DFT results

* monoclinic zirconia, iridium-on-zirconium substitution (Ir_Zr), charge -2, spin 1/2, about C1 symmetry, nucleus: Zr with 7 O at 2.03 to 2.29 Å, 3.81 Å from the atom with the most spin: HSE06 (remark: not checked against measurements; this charge is never the stable one) CQ(⁹¹Zr) -26.6 MHz, quadrupole asymmetry parameter 0.57